DFT results

Calculations on Cd on Al's site in ScAl7N8 (space group Cm) (an ordered alloy, on the 2a site with 4 N neighbours at a mean 1.91 Å) with DD-RSH-CAM (remark: a further charge may be stable; this method missed its lab check) yield a highest stable charge of 0.00 e and a lowest stable charge of -1 e. Calculations on an interstitial Pt atom (Pt_{i}) in ordered In0.25Al0.75P (space group No. 215) (an ordered alloy) with HSE06 hybrid DFT (remark: a lower state may be missing; a charge may not be stable; this method missed its lab check) yield a highest stable charge of 2 e. With HSE06 hybrid DFT, we obtain for an interstitial Li atom (Li_{i}) in ordered Ga0.875Al0.125As (space group No. 216) (an ordered alloy) (remark: a lower state may be missing; this method missed its lab check) a highest stable charge of 1 e and a lowest stable charge of 0.00 e. Calculations on Co incorporated on the Ga sublattice (CoGa) in ordered Ga0.25Al0.75P (space group No. 215) (an ordered alloy) with r2SCAN with HSE06 band edges (remark: this method missed its lab check) yield a highest stable charge of 1 e and a lowest stable charge of -1 e. Calculations on Li incorporated on the Y sublattice (LiY) in YAl3N4 (space group No. 8) (an ordered alloy) with DD-RSH-CAM yield a highest stable charge of 2 e and a lowest stable charge of -2 e.